First-principles data

Mn3WFe2B4 (space group Amm2)
functional: TM
remark: doubtful: it includes the strain energy of another functional's geometry
Mn2FeB2–W2FeB2 mixing energy (P4/mbm endmembers as reference): 1.045 meV/atom